Simulation summary

crystal	symmetry	functional	remark	result
Ho2 Rb3 S6 Y1	C2/m, No. 12	r2SCAN+rVV10	-	distance between the nearest holmium and sulfur atoms 2.75 Å; distance between the nearest yttrium and sulfur atoms 2.76 Å; distance between the nearest rubidium and sulfur atoms 3.29 Å
Al1 Mg1 O4 Sc1	R3m, No. 160	r²SCAN	-	distance between the nearest aluminum and oxygen atoms 1.85 Å; distance between the nearest magnesium and oxygen atoms 1.95 Å; distance between the nearest scandium and oxygen atoms 2.13 Å
Ni1 Sn2 Ti6	P-62m, No. 189	r²SCAN	-	distance between the nearest titanium and nickel atoms 2.44 Å; distance between the nearest titanium and tin atoms 2.85 Å
Bi2HgNpO8	Cmmm	r²SCAN	-	distance between the nearest neptunium and oxygen atoms 1.98 Å; distance between the nearest mercury and oxygen atoms 2.08 Å; distance between the nearest bismuth and oxygen atoms 2.29 Å
Li2SrP2O7	R32	r²SCAN	-	distance between the nearest phosphorus and oxygen atoms 1.52 Å; distance between the nearest lithium and oxygen atoms 1.86 Å; distance between the nearest strontium and oxygen atoms 2.54 Å
NaTb(SO4)2·H2O	P3121	r²SCAN	-	distance between the nearest hydrogen and oxygen atoms 0.96 Å; distance between the nearest sulfur and oxygen atoms 1.47 Å; distance between the nearest sodium and oxygen atoms 2.37 Å; distance between the nearest terbium and oxygen atoms 2.37 Å
Li1 O4 Rb1 Se1	P63, No. 173	r²SCAN	-	distance between the nearest selenium and oxygen atoms 1.64 Å; distance between the nearest lithium and oxygen atoms 1.94 Å; distance between the nearest rubidium and oxygen atoms 2.96 Å
C11H9ClCuN9	P21/m, No. 11	r2SCAN+rVV10	-	distance between the nearest carbon and hydrogen atoms 1.08 Å; distance between the nearest carbon and nitrogen atoms 1.32 Å; smallest nitrogen–nitrogen separation d_min 1.33 Å; distance between the nearest copper and nitrogen atoms 1.97 Å; distance between the nearest copper and chlorine atoms 2.27 Å
C28H16Cu2F8N2O10	P-1	r2SCAN+rVV10	-	distance between the nearest hydrogen and oxygen atoms 0.99 Å; distance between the nearest hydrogen and carbon atoms 1.08 Å; distance between the nearest carbon and oxygen atoms 1.24 Å; distance between the nearest carbon and fluorine atoms 1.33 Å; distance between the nearest nitrogen and carbon atoms 1.34 Å; smallest carbon–carbon separation d_min 1.38 Å
B2 Ir5 Sc2 Si1	P4/mbm, No. 127	r²SCAN	-	distance between the nearest iridium and boron atoms 2.22 Å; distance between the nearest iridium and silicon atoms 2.58 Å; distance between the nearest scandium and boron atoms 2.61 Å
phosphorus oxynitride (PON)	P1, No. 1	r²SCAN	-	distance between the nearest phosphorus and nitrogen atoms 1.54 Å; distance between the nearest phosphorus and oxygen atoms 1.56 Å
Ba3 Mg1 Zn2	P4/mmm, No. 123	r²SCAN	-	distance between the nearest barium and zinc atoms 3.51 Å; distance between the nearest barium and magnesium atoms 3.78 Å
Ag1 Mg1 Y2	Fm-3m, No. 225	r²SCAN	-	distance between the nearest yttrium and silver atoms 3.22 Å; distance between the nearest yttrium and magnesium atoms 3.22 Å
Fe7GaN2	Fm-3m	r²SCAN	-	distance between the nearest iron and nitrogen atoms 1.90 Å; smallest iron–iron separation d_min 2.68 Å; distance between the nearest iron and gallium atoms 2.68 Å
SrPaNbO6	P-31c	r²SCAN	-	distance between the nearest niobium and oxygen atoms 2.00 Å; distance between the nearest protactinium and oxygen atoms 2.17 Å; distance between the nearest strontium and oxygen atoms 2.57 Å
Ga3 Ge1	Fm-3m, No. 225	r²SCAN	-	smallest gallium–gallium separation d_min 2.88 Å; distance between the nearest gallium and germanium atoms 2.88 Å
C3 Cr4 Mo2 Zn3	C2/c, No. 15	r²SCAN	-	distance between the nearest chromium and carbon atoms 1.96 Å; distance between the nearest molybdenum and carbon atoms 2.10 Å; smallest zinc–zinc separation d_min 2.58 Å
In1 Sc1 Te3 Zn1	Cmcm, No. 63	r2SCAN+rVV10	-	distance between the nearest zinc and tellurium atoms 2.62 Å; distance between the nearest scandium and tellurium atoms 2.95 Å; distance between the nearest indium and tellurium atoms 3.42 Å
RuPt5	C2/m	r²SCAN	-	smallest platinum–platinum separation d_min 2.73 Å; distance between the nearest ruthenium and platinum atoms 2.73 Å
Cl5 Li1 Rb1 U1	C2/c, No. 15	r2SCAN+U	-	distance between the nearest lithium and chlorine atoms 2.38 Å; distance between the nearest uranium and chlorine atoms 2.77 Å; distance between the nearest rubidium and chlorine atoms 3.24 Å
Pr2CoTiO6	P21/c	r2SCAN+U	-	distance between the nearest titanium and oxygen atoms 1.96 Å; distance between the nearest cobalt and oxygen atoms 2.09 Å; distance between the nearest praseodymium and oxygen atoms 2.38 Å
Ir6 Sc5 Ta1	Immm, No. 71	r²SCAN	-	distance between the nearest tantalum and iridium atoms 2.71 Å; distance between the nearest scandium and iridium atoms 2.76 Å
Hf3Cu4Si4	Immm	r²SCAN	-	distance between the nearest copper and silicon atoms 2.20 Å; distance between the nearest hafnium and silicon atoms 2.84 Å
Ga6 La1 Pt4	P-6m2, No. 187	r²SCAN	-	distance between the nearest platinum and gallium atoms 2.55 Å; distance between the nearest lanthanum and gallium atoms 3.24 Å
Ac2 Pb1 S4	I-42d, No. 122	r2SCAN+rVV10	-	distance between the nearest actinium and sulfur atoms 3.01 Å; distance between the nearest lead and sulfur atoms 3.03 Å
La6Co3Cu	P21/m	r²SCAN	-	distance between the nearest lanthanum and cobalt atoms 2.61 Å; distance between the nearest lanthanum and copper atoms 3.11 Å
I6 In2 Rb1 Tb1	R3, No. 146	r2SCAN+rVV10	-	distance between the nearest terbium and iodine atoms 3.02 Å; distance between the nearest indium and iodine atoms 3.39 Å; distance between the nearest rubidium and iodine atoms 3.53 Å
C3 Cs4 O11 U1	C2/c, No. 15	r²SCAN	-	distance between the nearest carbon and oxygen atoms 1.25 Å; distance between the nearest uranium and oxygen atoms 1.82 Å; distance between the nearest cesium and oxygen atoms 3.04 Å
Cu1 Np1 O8 Sc2	C2/m, No. 12	r2SCAN+U	Its Cu is formally divalent, but has no moment here. Opposed spins weren't tried, and may lie lower and have a far wider gap, so this state and its values may be false	distance between the nearest copper and oxygen atoms 1.83 Å; distance between the nearest neptunium and oxygen atoms 1.85 Å; distance between the nearest scandium and oxygen atoms 2.05 Å
Cl4 Cu2 Fr1 Li1	I222, No. 23	r2SCAN+rVV10	-	distance between the nearest copper and chlorine atoms 2.12 Å; distance between the nearest lithium and chlorine atoms 2.37 Å; distance between the nearest francium and chlorine atoms 3.53 Å
Ge1 K1 O4 Rh1	Imma, No. 74	r²SCAN	-	distance between the nearest germanium and oxygen atoms 1.90 Å; distance between the nearest rhodium and oxygen atoms 2.10 Å; distance between the nearest potassium and oxygen atoms 2.32 Å
Al1 Rh1 Y4 Zn2	R-3m, No. 166	r²SCAN	-	distance between the nearest yttrium and rhodium atoms 2.91 Å; distance between the nearest yttrium and zinc atoms 2.98 Å; distance between the nearest yttrium and aluminum atoms 3.11 Å